Simulation summary

At the r2SCAN + Kubo-Greenwood on PBEsol geometries level, a random distribution of S on the Al sublattice of Al (space group Fm-3m, #225) (defect-to-lattice-site ratio 12.0:100, frozen ions, orientationally averaged) (remark: the lattice partly rebuilt itself on relaxing; a cell changed shape, which a film might not allow) shows a residual electrical resistivity of 54.1 μΩ cm and a ρ_res/c (c = defect concentration) of 4.5 μΩ cm per % of sites.